Calculated properties

[HSE06 hybrid DFT] ZnPbO₃ (space group R32): calculated band gap Eg = 1.32 eV
[DFT-LDA] ordered PtGe₀.₅Si₀.₅ (space group P4/nmm), with the lattice vectors of Ni₂GeSi: calculated band gap Eg = 0.00 eV